DFT results

With PBEsol ΔSCF on r2SCAN+rVV10 geometries, we obtain for a surface Ta atom (bonded to H and 10 Ta, and to Si of the adsorbate; level with the adsorbate-free surface's top heavy atom; one of 3 alike) beside reacted SiH4 (split into SiH (on Ta) and 3 × H (on Ta)) on Ta(110) (clean surface) (surface coverage 0.81 nm⁻²) (remark: its lab check passed, but had no case like this; other products may be lower) a binding energy of the Ta 4f7/2 photoemission line (zero at the Fermi level, calibrated using one measured line) of 21.79 eV and a Ta 4f7/2 binding energy shift relative to the substrate peak of 0.22 eV.